DFT results

We ran rev-vdW-DF2 on the reaction Ir(C2H4)2(Cp)* + O* → Ir(cyclo[CCHCHCHCH])(C2H4)2* + OH* on Ir(111) precovered with 5.0 O per nm² (supercell area of 1.61 nm²) (remark: this method missed its lab check on clean surfaces' barriers; a lower path, on which other bonds change too, may exist; the clean surface was searched harder than the layer; the clean surface's cell may differ in width) and found that its change in apparent activation energy relative to the clean surface, both measured from the gas phase is 0.26 eV.

We ran RPBE//rev-vdW-DF2 on the reaction Ru(hfac)2(CO)2* → Ru(hfac)2(CO)* + CO* on Ru(0001) precovered with 5.0 H per nm² (1.59 nm² cell, hfac: hexafluoroacetylacetonate) (remark: the search may have missed a lower arrangement of the layer; the top lies below the separated reactants or products) and found that its change in apparent activation energy relative to the clean surface, both measured from the gas phase is 0.29 eV.

We ran rev-vdW-DF2 on the elementary step (CH3)2NNH2* → CH3N(CH2)NH2* + H* on NH-covered Mo(110) with 10.7 preadsorbed NH per nm² (supercell area of 1.12 nm²) (remark: this method missed its lab check on clean surfaces' barriers; it binds differently on the clean surface) and found that its change in apparent activation energy relative to the clean surface, both measured from the gas phase is 1.63 eV.

When the reaction Rh(acac)3* + O* → Rh(CH3C(O)CHC(CH2)O)(acac)2* + OH* on Rh(211) precovered with 5.6 O per nm² (1.78 nm² cell, acac: acetylacetonate) is calculated with rev-vdW-DF2 (remark: this method missed its lab check on clean surfaces' barriers; the clean surface's cell may differ in width), the change in apparent activation energy relative to the clean surface, both measured from the gas phase is 2.16 eV.